First-principles data

According to r2SCAN+rVV10, W(110)/C-terminated WC(0001) has a work of separation W_sep of 8.58 J/m², a work of adhesion (capped at twice the metal surface energy) of 7.82 J/m², a contact angle θ of 0 degrees and an equilibrium interfacial distance d_0 of 1.44 Å.
At the r2SCAN+rVV10 level, a tetragonal MoO2(001)/KI(100) stack (remark: this method failed a lab check: work of separation) shows a work of separation W_sep of 0.71 J/m².
At the r2SCAN+rVV10 level, a SiSe2(110)/orthorhombic CsPbBr3(010) stack shows a work of separation W_sep of 0.23 J/m², a shortest distance across the interface of 3.45 Å and an interface dipole of -0.40 eV.
According to r2SCAN+rVV10, a Ti5Si3(0001)/LiGa(111) stack has a work of separation W_sep of 2.69 J/m², a shortest distance across the interface of 2.48 Å and an interfacial contact potential of -0.19 eV.